Computed values

1. near-interface O vacancy with incorporated NH in model 2 of the a-SiO2/a-InGaZnO4 stack, 6.6 Å into the a-InGaZnO4 from interface 1: DFT-r2SCAN (remark: one site in one model; shallow levels aren't counted; the passivant doesn't stay bonded at the defect) stable charge with the Fermi level at the VBM of amorphous InGaZnO4 1 e, stable charge with the Fermi level at the CBM of amorphous InGaZnO4 0.00 e
2. Fe_Ga-H complex near the a-Al2O3/a-InGaZnO4 interface, 2.3 Å into the a-InGaZnO4 from interface 1: DFT-HSE06 (remark: one site in one model; shallow levels aren't counted) stable charge with the Fermi level at the VBM of amorphous InGaZnO4 2 e, stable charge with the Fermi level at the CBM of amorphous InGaZnO4 1 e